Computed values

According to hybrid DFT (HSE06), a (101) surface slab of Sr2YCu3O6 (roughly 11 angstroms thick, using the ordered phase's crystallographic axes, outermost copper atoms replaced by gold) (remark: doubtful) has a work function Φ of 4.99 eV.
According to DFT (r2SCAN), Na2LiWO3F3 (R3, #146) has a conduction-band effective mass of 3.44 m₀.
According to DFT (PBEsol), CrIr5 (P4/mmm, #123) has a DOS near E_F (about ±0.4 eV) of 0.922 states/eV per atom.
According to HSE12, CuAs7PS7Br (P21/c, #14) has a theoretical largest E_g near the Fermi energy of 2.933 eV and a theoretical highest occupied to lowest unoccupied eigenvalue gap of 2.933 eV.